Computed values

Compound & Symmetry & System & Functional & Remark & Result \\
\hline
Mg2LaTaO6 & R-3 & +3% uniaxial strain along [11-20], other dimensions held & HSE & doubtful & directionally averaged hole effective mass (harmonic mean) 2.555 m_0 \\
orthorhombic HMnOI & #26 & -2% equibiaxial strain in (010) & GGA-PBEsol & - & average volume per atom 15.5 Å^3/atom \\